DFT results

We ran transition-state theory on optB88-vdW//r2SCAN+rVV10 on the reaction [C6H4N3]* + Hf(NMe2)4 → NMe2* + [C6H4N3]Hf(NMe2)3* (Hf(NMe2)4 = tetrakis(dimethylamido)hafnium) at a full inhibitor layer of benzotriazole (bound by benzotriazole + OH* → C6H4N3* + H2O; 4.2 per nm²) on amorphous HfO2 with 6.7 OH per nm² (1.19 nm² cell, gas at 10 Pa) (remark: not checked against measurements; a product has no bond to the surface, and might desorb; from a constrained structure, not a true saddle; one patch of a glass that a learned potential made; with estimated vibrations) and found that its log10 of the net rate per site in s⁻¹ at 150 °C, for this reaction in the absence of competing ones is -25.1, its log10 of the net rate per site in s⁻¹ at 250 °C, for this reaction in the absence of competing ones is -21.8 and its log10 of the net rate per site in s⁻¹ at 350 °C, for this reaction in the absence of competing ones is -19.5.